trigonal Pd-Ag compound Pd2Ag3 (P-3m1, no. 164) by PBEsol => formation enthalpy 0.19 eV/atom
cubic zirconium platinum germanide (ZrPtGe) (F-43m, no. 216) by SCAN (remark: doubtful: it includes the strain energy of another functional's geometry) => formation enthalpy -1.34 eV/atom
TiAg3 (P4/mmm) by LDA (remark: doubtful: it includes the strain energy of another functional's geometry) => formation enthalpy 0.04 eV/atom
C15 LaPt2 (Fd-3m, no. 227) by SevenNet-0 (machine-learned potential) => formation enthalpy -1.09 eV/atom
tetragonal tin oxide (SnO2) (I-42d, no. 122) by PBEsol => formation enthalpy -1.33 eV/atom [measured: SnO2 (rutile, P42/mnm): formation enthalpy = -138.8 kcal/mol]
GaScIn2N4 (R-3m) by PET-OMAD-S (machine-learned potential) => formation enthalpy -0.44 eV/atom
Ti2Mo2CN (I-4m2) by MACE-MPA-0 (machine-learned potential) => formation enthalpy -0.57 eV/atom
trigonal strontium magnesium antimonide (SrMg2Sb2) (P-3m1, no. 164) by r2SCAN (remark: doubtful: it includes the strain energy of another functional's geometry) => formation enthalpy -0.93 eV/atom
tetragonal Ti-Ag-Cu-Al compound TiAgCuAl (P4mm, no. 99) by MACE-MPA-0 (machine-learned potential) => formation enthalpy -0.18 eV/atom
tetragonal hafnium zirconium titanium nitride (Hf2ZrTiN4) (I4/mmm, no. 139) by optB86b-vdW (remark: doubtful: it includes the strain energy of another functional's geometry) => formation enthalpy -1.95 eV/atom
NbTiMo2 (Fm-3m) by PET-MAD-S 1.6 (machine-learned potential) => formation enthalpy -0.09 eV/atom
AlB2-type ScB2 by r2SCAN => formation enthalpy -0.90 eV/atom [measured: formation enthalpy = -307 kJ/mol, or -1.061 eV/atom (AlB2 type, solution calorimetry)]